DFT results

Q: What does a mean-field microkinetic model on optB88-vdW//rev-vdW-DF2 (worse than guessing on published processes) give for plasma-free ALD of Mo metal on Mo(110) by successive pulses of Mo(CH₂CHCH₂)₄, NH₃ and H₂ (doses: 10 Pa for 2 s then 100 Pa for 10 s then 100 Pa for 10 s, with 5 s purges) (remark: this model missed its lab check; the precursor already loosens a ligand as it lands; the model has no sink for the precursor's carbon, so any that stays limits growth; no growth of Mo, with solid C favoured; that may be false, as this functional puts deposition too far uphill)?
A: The net Mo deposition per ALD cycle at 200 °C is 0.00 atoms/nm², the net Mo deposition per ALD cycle at 300 °C is 0.0062 atoms/nm² and the net Mo deposition per ALD cycle at 400 °C is 0.026 atoms/nm².